Computed values

| crystal | system | method | remark | peak cross-section of the O K-edge absorption (1st of 2 peaks) [Mb] | peak cross-section of the O K-edge absorption (2nd of 2 peaks) [Mb] |
|---|---|---|---|---|---|
| amorphous InGaZnO4 of low density (5.53 g/cm³) | O atom (neighbours Ga at 1.84 Å (which has 4 O), In at 2.09 Å (5 O), In at 2.10 Å (4 O)), defect-free, quenched sample 3, 1 eV broadening, energy scale calibrated to ZnO's measured peak | r2SCAN with a full core hole | not checked against measurements; a learned potential made the glass | 0.82 | 1.16 |